DFT results

CHGNet 0.3.0 (machine-learned potential) run on Ba2GaNbO6 (Fm-3m) finished: average volume per atom = 13.6 Å^3/atom